DFT results

Task: estimate the HISS result for the hafnium tantalum germanide Hf2TaGe6 (space group C222, orthorhombic).
Answer: average DOS within approximately ±0.4 eV of the Fermi level 0.230 states/eV per atom

Task: estimate the hybrid DFT (HSE06) result for the (110) surface of GaAlBi2 (space group I-42d) (4.5 Å film).
Answer: calculated bandgap 1.35 eV

Q: What does r²SCAN+SOC give for a neutral palladium vacancy defect (VPd) (14-fold site) in lanthanum palladium germanide La2Pd5Ge2 (space group P4/mmm, tetragonal) (36-atom cell, from the pure elements) (remark: doubtful: it includes the strain energy of another functional's geometry)?
A: The E_form is 1.73 eV.

Q: What does DFT (PBEsol) give for the chromium nitride Cr3N2 (space group R-3c, rhombohedral)?
A: The E_f is -0.58 eV atom⁻¹.

Q: What does DFT (PBEsol) give for a (100) film of Y2HfGa2 (about 14 Å thick (on the ordered crystal's own axes), with Al for the outermost Ga)?
A: The average DOS within approximately ±0.2 eV of the Fermi level is 1.187 states/eV per atom.

Q: What does HSE12 give for an antimony atom occupying an aluminum lattice site (SbAl) in α-titanium aluminum carbide 312 (1 in 8)?
A: The average DOS within approximately ±0.4 eV of the Fermi level is 0.212 states/eV per atom.

Q: What does hybrid DFT (HSE06) give for a (100) slab of barium silver oxide Ba2AgO4 (space group I4/mmm, tetragonal) (10.3 Å film) (remark: doubtful: it includes the strain energy of another functional's geometry)?
A: The γ_surf is 0.79 J m⁻².

Task: estimate the DFT (r2SCAN) result for the (010) surface of LaCO (space group C2/m) (4.0 Å film).
Answer: γ_surf 0.82 J m⁻²

Q: What does DFT (PBEsol) give for a neutral lithium-on-cadmium antisite (LiCd) in hexagonal lithium cadmium borate (36-atom cell, from the pure elements)?
A: The E_form is 0.01 eV.

Q: What does HSEsol give for a (10-10) film of CdO (cadmium oxide) (about 13 Å thick, with Se for the outermost O)?
A: The workfunction is 5.29 eV.

Q: What does PET-OMat-S (machine-learned potential) give for TaNbNi2Al4 intermetallic (space group Cm, monoclinic)?
A: The bulk modulus is 139 GPa.

Q: What does DFT (PBEsol) give for MgAg3Ga3 intermetallic (space group R-3, rhombohedral)?
A: The average volume per atom is 18.8 Å^3/atom.

Q: What does PBEsol+DMFT give for Ti5In intermetallic (space group P-62m, hexagonal)?
A: The maximum dynamically screened moment of a d shell in the paramagnetic state is 0.188 μB and the highest instantaneous on-site magnetic moment of the d electrons is 1.684 μB.

Q: What does DFT (r2SCAN) give for a gallium atom occupying a chromium lattice site (GaCr) in cubic Laves phase NbCr2 (1 in 16)?
A: The length of lattice vector a is 6.914 Å, the doped-site bond distance d_avg, averaged over the 6 nearest neighbours is 2.523 Å and the ΔV/V (per-atom volumes) is 0.644 %.

Q: What does HSEsol give for a (100) slab of Pt4Ni5 intermetallic (space group I4/mmm, tetragonal) (15.6 Å film)?
A: The calculated bandgap is 0.00 eV.

Task: estimate the DFT (PBEsol) result for a neutral lanthanum-on-scandium antisite (LaSc) in lanthanum scandium nickel phosphide LaScNiP2 (space group P6_3mc, hexagonal) (30-atom cell) (remark: doubtful: the average over energy may be far from the value at the Fermi level itself, and can even change the other way).
Answer: average DOS within approximately ±0.4 eV of the Fermi level 0.256 states/eV per atom

Q: What does hybrid DFT (HSE06) give for a (110) slab of strontium palladium telluride SrPdTe (space group I4_1md, tetragonal) (4.7 Å film)?
A: The calculated bandgap is 1.13 eV.

Q: What does DFT-LDA give for a vanadium atom occupying a tantalum lattice site in strontium zirconium tantalum oxide Sr2ZrTaO6 (space group P-1, triclinic) (1 in 4)?
A: The average DOS within approximately ±0.4 eV of the Fermi level is 0.179 states/eV per atom, the spin polarization ratio near the Fermi energy is 18.27 %, the cell spin magnetic moment is 2.611 μB and the largest local magnetic moment (spin contribution) is 2.078 μB.

Q: What does DFT (PBEsol) give for a (111) slab of nickel antimonide Ni3Sb (space group Pm-3m, cubic) (8.5 Å film)?
A: The workfunction is 4.65 eV.

Task: estimate the DFT (r2SCAN) result for neutral copper at an interstitial site (Cu_i) in ordered Rb0.5K2.5As (space group P3m1, trigonal) (24-atom cell).
Answer: largest displacement of a host atom 1.896 Å

Q: What does DFT (r2SCAN) give for a neutral aluminum vacancy defect (VAl) in Ca2PdAl3 intermetallic (space group R-3m, rhombohedral) (24-atom cell)?
A: The average outward displacement of the defect's nearest neighbors is 0.059 Å and the largest displacement of a host atom is 0.147 Å.

Task: estimate the DFT (r2SCAN) result for a neutral oxygen self-interstitial (O_i) in gadolinium nickel oxide GdNi2O4 (space group I4_1/a, tetragonal) (28-atom cell, from the pure elements) (remark: doubtful: it includes the strain energy of another functional's geometry).
Answer: E_form 2.23 eV

Q: What does r²SCAN+SOC give for Cd3Hg2S2Se3 (space group R3m) (remark: doubtful: it includes the strain energy of another functional's geometry)?
A: The E_f is -0.57 eV atom⁻¹.

Task: estimate the HSEsol result for a (110) slab of CrMnAl2 intermetallic (space group P4mm, tetragonal) (8.2 Å film).
Answer: calculated bandgap 0.00 eV